the reaction TiI4* → TiI3* + I* on Si-terminated C49-TiSi2(021) (axes a < c < b)
functional: rev-vdW-DF2
remark: the saddle has no imaginary mode on a rigid slab; the surface itself rearranges; it probably has a faster way to split
Ti-I distance in the transition state (breaking bond): 3.59 Å
net Bader charge on the adsorbate in the transition state: -0.39 e
zero-point correction to the forward barrier: -0.02 eV

Ti(NH)I4(ads) → Ti(NH)I3(ads) + I(ads) on TiN(100) with mixed N/Ti termination
functional: rev-vdW-DF2
remark: the barrier may be too low, as DFT didn't follow the whole path
Ti-I distance in the transition state (breaking bond): 4.44 Å
magnitude of the transition state's imaginary frequency (rigid slab): 9 cm-1
net Bader charge on the adsorbate in the transition state: -1.21 e
zero-point correction to the forward barrier: 0.00 eV